{"compound": "amorphous SiO2 with 4.1 OH per nm²", "system": "band of the Si-O stretch of OH bonded to Mo and Si (mixed with the Si-O stretch of OH bonded to Si; one mode per cell) at the reacting site before the step O-H* + O-MoOCl3* → (O)2MoOCl2* + HCl (earlier: MoOCl4 binds at O-H and loses Cl as HCl), 1.5 nm² cell", "method": "DFT (PBEsol)", "remark": "one small patch, and a learned potential made the glass", "mean internuclear distance r of the bonds taking part in the stretch [angstrom]": 1.657}